Relaxed structures from a DFT study of these cases:
- interstitial H in HfB2 (P6/mmm)
- a neutral B vacancy in HfB2 (P6/mmm)
- H trapped at a vacancy of B in HfB2 (P6/mmm)
- a neutral Hf vacancy in HfB2 (P6/mmm)
- H trapped at a vacancy of Hf in HfB2 (P6/mmm)
- H migration by the interstitial mechanism in HfB2 (P6/mmm)

They can include metastable forms, forms that only their symmetry keeps from distorting, and reference structures, such as a clean host or a free molecule. Many lattices were held, and may come from another functional. Learned potentials proposed many of the starting structures, and made any amorphous part.

A supercell (128 B, 1 H and 64 Hf atoms), relaxed in r2SCAN:
193
Lattice="-6.2663 -10.8536 0 -12.5327 0 0 0 0 -13.9056" pbc="T T T"
H -17.236 -9.951 -13.525
B -14.091 -9.948 -12.164
B -10.966 -9.948 -12.166
B -7.841 -9.948 -12.164
B -12.53 -9.045 -12.166
B -9.404 -9.045 -12.166
B -15.661 -7.228 -12.164
B -12.531 -7.235 -12.167
B -9.4 -7.235 -12.167
B -6.27 -7.229 -12.164
B -14.099 -6.329 -12.166
B -10.967 -6.332 -12.166
B -7.836 -6.329 -12.166
B -4.701 -6.324 -12.164
B -14.099 -4.522 -12.166
B -10.966 -4.523 -12.167
B -7.833 -4.522 -12.166
B -4.7 -4.521 -12.166
B -12.535 -3.621 -12.166
B -9.399 -3.621 -12.166
B -6.267 -3.618 -12.165
B -3.135 -3.618 -12.165
B -12.537 -1.816 -12.164
B -9.396 -1.816 -12.164
B -6.265 -1.809 -12.166
B -3.135 -1.809 -12.166
B -7.828 -0.908 -12.164
B -4.701 -0.905 -12.165
B -1.574 -0.909 -12.163
B -17.233 -9.949 -12.122
B -15.646 -9.033 -12.142
B -6.289 -9.033 -12.139
B -10.968 -0.929 -12.139
Hf -14.098 -8.139 -10.428
Hf -10.967 -8.14 -10.428
Hf -7.835 -8.139 -10.428
Hf -4.7 -8.134 -10.429
Hf -12.533 -5.427 -10.428
Hf -9.401 -5.427 -10.427
Hf -6.268 -5.425 -10.427
Hf -3.132 -5.424 -10.427
Hf -10.966 -2.715 -10.428
Hf -7.832 -2.716 -10.427
Hf -4.7 -2.713 -10.427
Hf -1.569 -2.716 -10.427
Hf -9.394 -0.003 -10.429
Hf -6.264 0 -10.427
Hf -3.136 0 -10.427
Hf -0.007 -0.004 -10.43
B -17.233 -9.949 -8.691
B -14.099 -9.949 -8.69
B -10.966 -9.949 -8.69
B -7.833 -9.949 -8.691
B -15.667 -9.045 -8.69
B -12.533 -9.045 -8.69
B -9.401 -9.045 -8.689
B -6.267 -9.045 -8.689
B -15.665 -7.235 -8.69
B -12.531 -7.235 -8.688
B -9.4 -7.235 -8.688
B -6.267 -7.235 -8.691
B -14.1 -6.331 -8.69
B -10.967 -6.332 -8.688
B -7.835 -6.331 -8.689
B -4.701 -6.331 -8.689
B -14.099 -4.522 -8.69
B -10.966 -4.523 -8.688
B -7.833 -4.522 -8.69
B -4.7 -4.522 -8.691
B -12.534 -3.619 -8.689
B -9.401 -3.619 -8.689
B -6.267 -3.618 -8.689
B -3.134 -3.618 -8.688
B -12.533 -1.809 -8.691
B -9.4 -1.809 -8.691
B -6.266 -1.809 -8.691
B -3.133 -1.809 -8.691
B -10.967 -0.905 -8.689
B -7.833 -0.905 -8.689
B -4.701 -0.905 -8.688
B -1.568 -0.905 -8.688
Hf -14.1 -8.14 -6.953
Hf -10.966 -8.14 -6.952
Hf -7.833 -8.14 -6.953
Hf -4.7 -8.14 -6.953
Hf -12.533 -5.427 -6.952
Hf -9.4 -5.427 -6.952
Hf -6.267 -5.427 -6.952
Hf -3.133 -5.427 -6.953
Hf -10.966 -2.713 -6.953
Hf -7.833 -2.714 -6.952
Hf -4.7 -2.713 -6.953
Hf -1.567 -2.714 -6.953
Hf -9.4 0 -6.953
Hf -6.266 0.001 -6.953
Hf -3.134 0 -6.953
Hf -0.001 0 -6.953
B -17.232 -9.949 -5.219
B -14.098 -9.949 -5.216
B -10.966 -9.948 -5.216
B -7.834 -9.949 -5.216
B -15.666 -9.045 -5.215
B -12.534 -9.045 -5.214
B -9.401 -9.045 -5.214
B -6.267 -9.045 -5.215
B -15.665 -7.235 -5.216
B -12.532 -7.235 -5.215
B -9.399 -7.235 -5.215
B -6.267 -7.235 -5.216
B -14.1 -6.332 -5.214
B -10.967 -6.332 -5.214
B -7.834 -6.332 -5.215
B -4.7 -6.331 -5.216
B -14.099 -4.522 -5.216
B -10.966 -4.522 -5.215
B -7.833 -4.522 -5.215
B -4.7 -4.522 -5.216
B -12.534 -3.619 -5.214
B -9.401 -3.618 -5.215
B -6.267 -3.618 -5.215
B -3.135 -3.618 -5.215
B -12.533 -1.809 -5.216
B -9.399 -1.809 -5.216
B -6.266 -1.809 -5.216
B -3.133 -1.809 -5.216
B -10.967 -0.905 -5.215
B -7.833 -0.905 -5.216
B -4.701 -0.905 -5.215
B -1.568 -0.905 -5.216
Hf -14.099 -8.14 -3.476
Hf -10.966 -8.14 -3.476
Hf -7.833 -8.14 -3.476
Hf -4.699 -8.137 -3.481
Hf -12.533 -5.427 -3.476
Hf -9.4 -5.427 -3.477
Hf -6.268 -5.425 -3.478
Hf -3.132 -5.425 -3.478
Hf -10.967 -2.714 -3.476
Hf -7.832 -2.715 -3.478
Hf -4.7 -2.713 -3.478
Hf -1.568 -2.715 -3.478
Hf -9.397 -0.001 -3.481
Hf -6.265 0 -3.478
Hf -3.136 0 -3.478
Hf -0.003 -0.002 -3.481
B -17.232 -9.949 -1.793
B -14.095 -9.949 -1.742
B -10.966 -9.949 -1.74
B -7.837 -9.949 -1.742
B -15.669 -9.046 -1.739
B -12.533 -9.045 -1.738
B -9.401 -9.045 -1.738
B -6.265 -9.046 -1.74
B -15.664 -7.232 -1.742
B -12.532 -7.235 -1.739
B -9.4 -7.235 -1.738
B -6.268 -7.231 -1.742
B -14.1 -6.331 -1.738
B -10.967 -6.332 -1.738
B -7.835 -6.331 -1.739
B -4.701 -6.325 -1.743
B -14.099 -4.522 -1.74
B -10.966 -4.522 -1.738
B -7.833 -4.522 -1.739
B -4.699 -4.519 -1.74
B -12.534 -3.619 -1.738
B -9.4 -3.619 -1.739
B -6.267 -3.618 -1.74
B -3.135 -3.618 -1.74
B -12.535 -1.812 -1.742
B -9.397 -1.812 -1.742
B -6.264 -1.81 -1.74
B -3.135 -1.81 -1.74
B -10.967 -0.902 -1.741
B -7.829 -0.908 -1.743
B -4.701 -0.905 -1.74
B -1.573 -0.908 -1.744
Hf -14.1 -8.14 0.001
Hf -10.966 -8.139 0
Hf -7.833 -8.14 0.001
Hf -4.699 -8.1 -0.006
Hf -12.532 -5.427 0
Hf -9.4 -5.427 0
Hf -6.269 -5.423 0
Hf -3.132 -5.423 0
Hf -10.966 -2.713 0.001
Hf -7.831 -2.717 0
Hf -4.7 -2.713 0
Hf -1.57 -2.717 0
Hf -9.365 -0.019 -0.006
Hf -6.263 -0.001 0
Hf -3.139 0 0
Hf -0.035 -0.02 -0.005

A supercell (128 B, 1 H and 64 Hf atoms), relaxed in r2SCAN:
193
Lattice="-6.2663 -10.8536 0 -12.5327 0 0 0 0 -13.9056" pbc="T T T"
B -17.177 -9.981 -12.244
B -7.841 -9.954 -12.17
B -14.095 -9.949 -12.168
B -10.966 -9.949 -12.167
B -15.659 -9.04 -12.17
B -12.533 -9.045 -12.167
B -9.404 -9.045 -12.168
B -6.322 -9.013 -12.244
B -15.661 -7.228 -12.171
B -12.532 -7.235 -12.168
B -9.401 -7.235 -12.168
B -6.265 -7.226 -12.169
B -14.098 -6.33 -12.169
B -10.967 -6.332 -12.168
B -7.836 -6.329 -12.168
B -4.697 -6.324 -12.171
B -14.098 -4.523 -12.17
B -10.966 -4.523 -12.168
B -7.833 -4.522 -12.168
B -4.699 -4.52 -12.169
B -12.534 -3.621 -12.169
B -9.4 -3.619 -12.168
B -6.267 -3.618 -12.168
B -3.135 -3.618 -12.17
B -12.536 -1.816 -12.171
B -9.397 -1.812 -12.168
B -6.266 -1.809 -12.168
B -3.135 -1.81 -12.169
B -10.968 -0.915 -12.169
B -7.832 -0.906 -12.168
B -4.701 -0.905 -12.168
B -1.572 -0.912 -12.171
H -5.484 -9.497 -11.255
Hf -14.096 -8.138 -10.427
Hf -10.966 -8.14 -10.428
Hf -7.839 -8.137 -10.426
Hf -4.67 -8.088 -10.399
Hf -12.532 -5.427 -10.429
Hf -9.4 -5.427 -10.428
Hf -6.267 -5.423 -10.427
Hf -3.13 -5.421 -10.429
Hf -10.966 -2.718 -10.427
Hf -7.833 -2.714 -10.428
Hf -4.701 -2.713 -10.429
Hf -1.57 -2.719 -10.429
Hf -0.03 -0.053 -10.399
Hf -9.394 -0.004 -10.426
Hf -6.266 0 -10.428
Hf -3.137 -0.002 -10.427
B -17.232 -9.949 -8.679
B -14.097 -9.948 -8.689
B -10.966 -9.949 -8.69
B -7.835 -9.949 -8.685
B -15.664 -9.045 -8.685
B -12.533 -9.045 -8.69
B -9.402 -9.046 -8.689
B -6.267 -9.045 -8.679
B -15.659 -7.231 -8.679
B -12.531 -7.235 -8.688
B -9.399 -7.236 -8.691
B -6.267 -7.233 -8.684
B -14.097 -6.33 -8.689
B -10.966 -6.332 -8.69
B -7.834 -6.33 -8.689
B -4.7 -6.324 -8.68
B -14.098 -4.522 -8.687
B -10.966 -4.524 -8.689
B -7.833 -4.522 -8.689
B -4.699 -4.519 -8.688
B -12.534 -3.622 -8.688
B -9.4 -3.619 -8.689
B -6.268 -3.617 -8.689
B -3.135 -3.618 -8.687
B -12.533 -1.816 -8.68
B -9.399 -1.81 -8.689
B -6.267 -1.808 -8.69
B -3.136 -1.81 -8.689
B -10.966 -0.907 -8.684
B -7.834 -0.904 -8.691
B -4.702 -0.905 -8.688
B -1.574 -0.909 -8.679
Hf -14.098 -8.14 -6.951
Hf -10.966 -8.14 -6.952
Hf -7.833 -8.14 -6.952
Hf -12.533 -5.427 -6.951
Hf -9.4 -5.427 -6.952
Hf -6.267 -5.425 -6.95
Hf -10.966 -2.715 -6.95
Hf -7.833 -2.713 -6.952
Hf -4.7 -2.713 -6.951
Hf -9.399 0 -6.952
Hf -6.267 0 -6.952
Hf -3.135 -0.001 -6.951
Hf -4.699 -8.139 -6.949
Hf -3.132 -5.425 -6.948
Hf -1.568 -2.716 -6.948
Hf -0.001 -0.001 -6.95
B -17.232 -9.949 -5.214
B -14.098 -9.949 -5.215
B -10.966 -9.949 -5.214
B -7.833 -9.949 -5.214
B -15.666 -9.045 -5.214
B -12.534 -9.045 -5.214
B -9.401 -9.045 -5.215
B -6.267 -9.045 -5.214
B -15.665 -7.235 -5.213
B -12.532 -7.235 -5.214
B -9.399 -7.236 -5.215
B -6.266 -7.235 -5.213
B -14.1 -6.332 -5.213
B -10.967 -6.332 -5.215
B -7.834 -6.332 -5.215
B -4.7 -6.331 -5.213
B -14.098 -4.522 -5.212
B -10.965 -4.522 -5.214
B -7.833 -4.522 -5.214
B -4.7 -4.522 -5.213
B -12.533 -3.619 -5.213
B -9.4 -3.618 -5.214
B -6.268 -3.618 -5.214
B -3.134 -3.618 -5.212
B -12.533 -1.809 -5.213
B -9.399 -1.809 -5.215
B -6.266 -1.809 -5.215
B -3.133 -1.809 -5.213
B -10.967 -0.905 -5.213
B -7.834 -0.905 -5.215
B -4.701 -0.905 -5.214
B -1.568 -0.905 -5.213
Hf -14.099 -8.14 -3.477
Hf -10.967 -8.14 -3.478
Hf -7.834 -8.14 -3.478
Hf -4.7 -8.14 -3.477
Hf -12.533 -5.427 -3.477
Hf -9.4 -5.427 -3.478
Hf -6.267 -5.427 -3.477
Hf -3.133 -5.427 -3.476
Hf -10.966 -2.714 -3.477
Hf -7.833 -2.714 -3.478
Hf -4.7 -2.713 -3.477
Hf -1.567 -2.714 -3.476
Hf -9.399 0 -3.478
Hf -6.266 0 -3.478
Hf -3.134 0 -3.477
Hf -0.001 0 -3.477
B -17.232 -9.949 -1.744
B -14.096 -9.949 -1.744
B -10.966 -9.949 -1.74
B -7.834 -9.949 -1.741
B -15.666 -9.045 -1.741
B -12.533 -9.045 -1.74
B -9.403 -9.046 -1.744
B -6.267 -9.045 -1.744
B -15.664 -7.235 -1.741
B -12.532 -7.235 -1.741
B -9.401 -7.235 -1.742
B -6.267 -7.235 -1.741
B -14.1 -6.331 -1.739
B -10.968 -6.331 -1.74
B -7.835 -6.329 -1.743
B -4.7 -6.33 -1.741
B -14.099 -4.522 -1.74
B -10.966 -4.522 -1.74
B -7.833 -4.522 -1.74
B -4.699 -4.522 -1.739
B -12.534 -3.619 -1.739
B -9.4 -3.619 -1.74
B -6.267 -3.618 -1.74
B -3.134 -3.618 -1.74
B -12.533 -1.81 -1.741
B -9.398 -1.811 -1.743
B -6.265 -1.809 -1.74
B -3.133 -1.809 -1.739
B -10.966 -0.906 -1.741
B -7.832 -0.906 -1.742
B -4.701 -0.905 -1.741
B -1.569 -0.906 -1.741
Hf -14.099 -8.141 -0.002
Hf -10.969 -8.14 -0.002
Hf -7.849 -8.132 -0.016
Hf -4.698 -8.138 -0.004
Hf -12.533 -5.427 -0.001
Hf -9.401 -5.425 -0.002
Hf -6.268 -5.426 -0.002
Hf -3.132 -5.425 -0.003
Hf -10.965 -2.714 -0.002
Hf -7.832 -2.716 -0.002
Hf -4.7 -2.713 -0.001
Hf -1.568 -2.715 -0.003
Hf -9.384 -0.009 -0.016
Hf -6.264 0 -0.002
Hf -3.134 0 -0.002
Hf -0.002 -0.003 -0.005

A supercell (128 B, 1 H and 64 Hf atoms), relaxed in r2SCAN:
193
Lattice="-6.2663 -10.8536 0 -12.5327 0 0 0 0 -13.9056" pbc="T T T"
B -17.184 -10.013 -12.168
B -14.084 -9.954 -12.168
B -7.861 -9.968 -12.168
B -10.967 -9.949 -12.168
B -15.626 -9.052 -12.168
B -12.529 -9.047 -12.168
B -9.407 -9.046 -12.168
B -6.348 -9.037 -12.168
H -5.034 -8.718 -12.168
B -15.66 -7.234 -12.168
B -12.532 -7.236 -12.168
B -9.403 -7.234 -12.168
B -6.292 -7.205 -12.168
B -14.1 -6.332 -12.168
B -10.969 -6.332 -12.168
B -7.846 -6.322 -12.168
B -4.702 -6.326 -12.168
B -14.1 -4.523 -12.168
B -10.967 -4.523 -12.168
B -7.836 -4.519 -12.168
B -4.7 -4.521 -12.168
B -12.535 -3.621 -12.168
B -9.401 -3.62 -12.168
B -6.268 -3.618 -12.168
B -3.135 -3.619 -12.168
B -12.536 -1.814 -12.168
B -9.398 -1.814 -12.168
B -6.266 -1.81 -12.168
B -3.134 -1.812 -12.168
B -10.97 -0.938 -12.168
B -7.831 -0.907 -12.168
B -4.701 -0.906 -12.168
B -1.571 -0.911 -12.168
Hf -15.663 -10.852 -10.425
Hf -14.097 -8.14 -10.426
Hf -10.967 -8.14 -10.427
Hf -7.834 -8.137 -10.426
Hf -4.691 -8.125 -10.384
Hf -12.533 -5.428 -10.428
Hf -9.402 -5.426 -10.427
Hf -6.268 -5.425 -10.426
Hf -3.133 -5.426 -10.426
Hf -10.967 -2.716 -10.427
Hf -7.833 -2.713 -10.428
Hf -4.701 -2.714 -10.428
Hf -1.568 -2.715 -10.428
Hf -6.265 -0.001 -10.428
Hf -3.136 -0.002 -10.427
Hf -0.002 -0.003 -10.426
B -17.232 -9.95 -8.68
B -14.097 -9.949 -8.688
B -10.965 -9.949 -8.69
B -7.832 -9.948 -8.688
B -15.664 -9.045 -8.681
B -12.532 -9.045 -8.69
B -9.4 -9.045 -8.689
B -6.268 -9.045 -8.68
B -15.661 -7.232 -8.681
B -12.531 -7.235 -8.689
B -9.4 -7.234 -8.689
B -6.268 -7.233 -8.68
B -14.098 -6.33 -8.688
B -10.967 -6.331 -8.69
B -7.835 -6.33 -8.688
B -4.7 -6.325 -8.682
B -14.098 -4.521 -8.689
B -10.966 -4.522 -8.689
B -7.833 -4.521 -8.69
B -4.699 -4.52 -8.688
B -12.534 -3.618 -8.69
B -9.401 -3.618 -8.69
B -6.268 -3.617 -8.689
B -3.133 -3.617 -8.689
B -12.532 -1.808 -8.69
B -9.399 -1.808 -8.69
B -6.266 -1.808 -8.69
B -3.133 -1.809 -8.691
B -10.967 -0.904 -8.688
B -7.833 -0.905 -8.688
B -4.701 -0.905 -8.689
B -1.568 -0.904 -8.689
Hf -14.097 -8.14 -6.951
Hf -10.966 -8.14 -6.952
Hf -7.835 -8.14 -6.95
Hf -12.532 -5.426 -6.952
Hf -9.4 -5.426 -6.952
Hf -6.268 -5.425 -6.95
Hf -3.132 -5.424 -6.951
Hf -10.966 -2.713 -6.952
Hf -7.833 -2.713 -6.952
Hf -4.7 -2.713 -6.952
Hf -1.566 -2.712 -6.953
Hf -9.399 0 -6.95
Hf -6.266 0 -6.952
Hf -3.134 0 -6.952
Hf -0.001 0 -6.951
Hf -4.699 -8.139 -6.947
B -17.232 -9.949 -5.215
B -14.098 -9.949 -5.215
B -10.966 -9.949 -5.215
B -7.833 -9.949 -5.215
B -15.665 -9.045 -5.215
B -12.533 -9.045 -5.215
B -9.401 -9.045 -5.215
B -6.267 -9.044 -5.215
B -15.664 -7.234 -5.215
B -12.531 -7.234 -5.215
B -9.4 -7.235 -5.215
B -6.267 -7.234 -5.215
B -14.099 -6.33 -5.215
B -10.967 -6.331 -5.215
B -7.834 -6.331 -5.215
B -4.7 -6.329 -5.215
B -14.097 -4.521 -5.215
B -10.966 -4.521 -5.215
B -7.833 -4.521 -5.215
B -4.699 -4.52 -5.215
B -12.534 -3.618 -5.215
B -9.401 -3.618 -5.215
B -6.267 -3.616 -5.215
B -3.134 -3.617 -5.215
B -12.533 -1.809 -5.215
B -9.399 -1.809 -5.215
B -6.266 -1.808 -5.215
B -3.133 -1.808 -5.215
B -10.967 -0.905 -5.215
B -7.833 -0.905 -5.215
B -4.701 -0.904 -5.215
B -1.568 -0.905 -5.215
Hf -14.097 -8.14 -3.479
Hf -10.966 -8.14 -3.477
Hf -7.835 -8.14 -3.479
Hf -4.699 -8.139 -3.482
Hf -12.532 -5.426 -3.477
Hf -9.4 -5.426 -3.477
Hf -6.268 -5.425 -3.479
Hf -3.132 -5.424 -3.478
Hf -10.966 -2.713 -3.477
Hf -7.833 -2.713 -3.478
Hf -4.7 -2.713 -3.477
Hf -1.566 -2.712 -3.477
Hf -9.399 -0.001 -3.479
Hf -6.266 0 -3.478
Hf -3.134 0 -3.477
Hf -0.001 0 -3.478
B -17.232 -9.95 -1.75
B -14.097 -9.949 -1.741
B -10.965 -9.949 -1.74
B -7.832 -9.948 -1.741
B -15.664 -9.045 -1.749
B -12.532 -9.045 -1.74
B -9.4 -9.045 -1.74
B -6.268 -9.045 -1.75
B -15.661 -7.232 -1.748
B -12.531 -7.235 -1.741
B -9.4 -7.234 -1.741
B -6.268 -7.233 -1.749
B -14.098 -6.33 -1.741
B -10.967 -6.331 -1.739
B -7.835 -6.33 -1.742
B -4.7 -6.326 -1.748
B -14.098 -4.521 -1.74
B -10.966 -4.522 -1.74
B -7.833 -4.521 -1.74
B -4.699 -4.52 -1.742
B -12.534 -3.618 -1.739
B -9.401 -3.618 -1.74
B -6.268 -3.617 -1.74
B -3.133 -3.617 -1.74
B -12.532 -1.808 -1.74
B -9.399 -1.808 -1.74
B -6.266 -1.808 -1.74
B -3.133 -1.809 -1.739
B -10.967 -0.904 -1.742
B -7.833 -0.905 -1.741
B -4.701 -0.905 -1.741
B -1.568 -0.904 -1.74
Hf -15.663 -10.852 -0.004
Hf -14.097 -8.14 -0.003
Hf -10.967 -8.14 -0.002
Hf -7.834 -8.137 -0.004
Hf -4.691 -8.125 -0.045
Hf -12.533 -5.428 -0.002
Hf -9.402 -5.426 -0.002
Hf -6.268 -5.425 -0.003
Hf -3.133 -5.426 -0.003
Hf -10.967 -2.716 -0.002
Hf -7.833 -2.713 -0.002
Hf -4.701 -2.714 -0.002
Hf -1.568 -2.715 -0.002
Hf -6.265 -0.001 -0.002
Hf -3.136 -0.002 -0.002
Hf -0.002 -0.003 -0.003

A supercell (127 B, 1 H and 64 Hf atoms), relaxed in r2SCAN:
192
Lattice="-6.2663 -10.8536 0 -12.5327 0 0 0 0 -13.9056" pbc="T T T"
Hf -7.833 -8.132 -13.898
Hf -9.398 -5.427 -13.903
Hf -6.268 -5.428 -13.903
B -17.239 -9.952 -12.179
B -10.96 -9.952 -12.178
B -14.099 -9.949 -12.169
B -7.833 -9.945 -12.174
B -15.668 -9.046 -12.169
B -12.532 -9.046 -12.169
B -9.398 -9.046 -12.171
B -6.27 -9.046 -12.171
B -15.666 -7.235 -12.168
B -12.533 -7.234 -12.168
B -9.4 -7.234 -12.164
B -6.265 -7.235 -12.164
B -14.1 -6.329 -12.169
B -10.968 -6.33 -12.167
B -7.834 -6.328 -12.164
B -4.7 -6.33 -12.167
B -14.099 -4.513 -12.181
B -10.966 -4.522 -12.166
B -7.833 -4.522 -12.162
B -4.699 -4.522 -12.166
B -12.533 -3.614 -12.176
B -9.4 -3.618 -12.168
B -6.267 -3.618 -12.168
B -3.135 -3.614 -12.177
B -12.528 -1.811 -12.175
B -9.399 -1.808 -12.167
B -6.267 -1.808 -12.166
B -3.137 -1.811 -12.175
B -10.969 -0.908 -12.174
B -7.834 -0.905 -12.168
B -4.699 -0.908 -12.174
B -1.567 -0.905 -12.207
Hf -12.533 -10.853 -10.429
Hf -14.1 -8.14 -10.432
Hf -10.966 -8.142 -10.43
Hf -7.833 -8.142 -10.428
Hf -4.7 -8.141 -10.43
Hf -12.535 -5.425 -10.431
Hf -9.401 -5.426 -10.428
Hf -6.266 -5.427 -10.429
Hf -3.132 -5.426 -10.43
Hf -10.968 -2.712 -10.427
Hf -7.834 -2.712 -10.429
Hf -4.699 -2.712 -10.427
Hf -1.567 -2.711 -10.435
Hf -9.401 0 -10.429
Hf -3.132 -0.001 -10.434
Hf -0.002 -0.001 -10.435
B -17.234 -9.95 -8.691
B -14.1 -9.949 -8.691
B -10.965 -9.949 -8.691
B -7.833 -9.95 -8.691
B -15.667 -9.045 -8.691
B -12.534 -9.044 -8.691
B -9.4 -9.046 -8.691
B -6.268 -9.046 -8.691
B -15.666 -7.235 -8.691
B -12.533 -7.235 -8.691
B -9.4 -7.235 -8.691
B -6.266 -7.236 -8.691
B -14.1 -6.331 -8.691
B -10.967 -6.331 -8.691
B -7.834 -6.331 -8.691
B -4.7 -6.331 -8.691
B -14.099 -4.52 -8.691
B -10.967 -4.522 -8.691
B -7.833 -4.522 -8.691
B -4.699 -4.522 -8.691
B -12.535 -3.617 -8.691
B -9.4 -3.618 -8.691
B -6.267 -3.618 -8.691
B -3.133 -3.617 -8.691
B -12.534 -1.808 -8.691
B -9.4 -1.808 -8.691
B -6.266 -1.808 -8.691
B -3.132 -1.808 -8.691
B -10.969 -0.904 -8.691
B -7.834 -0.904 -8.691
B -4.699 -0.904 -8.691
B -1.568 -0.905 -8.691
Hf -12.533 -10.853 -6.952
Hf -10.966 -8.142 -6.952
Hf -7.833 -8.142 -6.955
Hf -4.7 -8.141 -6.952
Hf -12.535 -5.425 -6.951
Hf -9.4 -5.426 -6.954
Hf -6.266 -5.427 -6.953
Hf -3.132 -5.426 -6.951
Hf -10.968 -2.712 -6.955
Hf -7.834 -2.712 -6.953
Hf -4.699 -2.713 -6.954
Hf -9.401 0 -6.952
Hf -14.1 -8.14 -6.949
Hf -1.567 -2.711 -6.947
Hf -3.132 -0.001 -6.947
Hf -0.002 -0.001 -6.947
B -17.239 -9.953 -5.203
B -10.96 -9.953 -5.204
B -14.099 -9.949 -5.213
B -7.833 -9.945 -5.208
B -15.668 -9.046 -5.213
B -12.532 -9.046 -5.213
B -9.398 -9.046 -5.21
B -6.27 -9.046 -5.21
B -15.666 -7.235 -5.214
B -12.533 -7.234 -5.214
B -9.4 -7.235 -5.218
B -6.266 -7.235 -5.217
B -14.1 -6.329 -5.212
B -10.968 -6.33 -5.214
B -7.834 -6.329 -5.217
B -4.7 -6.33 -5.214
B -14.099 -4.514 -5.201
B -10.966 -4.522 -5.215
B -7.833 -4.522 -5.22
B -4.699 -4.522 -5.215
B -12.533 -3.614 -5.205
B -9.4 -3.619 -5.213
B -6.267 -3.618 -5.214
B -3.135 -3.614 -5.205
B -12.528 -1.811 -5.206
B -9.399 -1.809 -5.215
B -6.267 -1.808 -5.215
B -3.137 -1.811 -5.206
B -10.969 -0.908 -5.208
B -7.834 -0.905 -5.214
B -4.699 -0.908 -5.208
B -1.567 -0.905 -5.173
Hf -14.099 -8.14 -3.476
Hf -10.967 -8.14 -3.475
Hf -7.833 -8.133 -3.483
Hf -4.7 -8.14 -3.475
Hf -12.532 -5.424 -3.471
Hf -9.398 -5.428 -3.479
Hf -6.268 -5.428 -3.478
Hf -3.134 -5.424 -3.471
Hf -10.96 -2.716 -3.47
Hf -7.834 -2.715 -3.477
Hf -4.706 -2.716 -3.47
Hf -12.531 -0.007 -3.462
Hf -9.401 -0.002 -3.473
Hf -6.265 -0.002 -3.472
Hf -3.136 -0.006 -3.463
Hf -1.567 -2.703 -3.45
B -17.233 -9.95 -1.738
B -14.099 -9.949 -1.738
B -10.965 -9.95 -1.738
B -7.834 -9.837 -1.738
B -15.667 -9.045 -1.738
B -12.533 -9.045 -1.738
B -9.409 -9.025 -1.737
B -6.26 -9.027 -1.737
B -15.666 -7.236 -1.738
B -12.532 -7.235 -1.738
B -9.404 -7.228 -1.738
B -6.262 -7.229 -1.738
B -14.1 -6.331 -1.738
B -10.963 -6.332 -1.738
B -7.834 -6.33 -1.738
B -4.704 -6.333 -1.738
B -14.099 -4.521 -1.738
B -10.959 -4.536 -1.738
B -7.833 -4.524 -1.738
B -4.707 -4.537 -1.738
B -12.518 -3.621 -1.738
B -9.396 -3.622 -1.738
B -6.271 -3.621 -1.738
B -3.149 -3.62 -1.738
B -12.472 -1.843 -1.738
B -9.384 -1.808 -1.738
B -6.282 -1.808 -1.738
B -3.195 -1.844 -1.738
B -10.955 -0.919 -1.738
B -7.834 -0.91 -1.738
B -4.712 -0.919 -1.738
H -1.572 -0.244 -1.706
Hf -14.099 -8.14 0
Hf -10.967 -8.14 -0.001
Hf -4.699 -8.14 0
Hf -12.532 -5.424 -0.004
Hf -3.134 -5.424 -0.005
Hf -10.961 -2.716 -0.007
Hf -7.834 -2.715 0.001
Hf -4.706 -2.716 -0.006
Hf -1.566 -2.703 -0.026
Hf -12.531 -0.007 -0.015
Hf -9.401 -0.002 -0.004
Hf -6.265 -0.002 -0.004
Hf -3.136 -0.006 -0.014
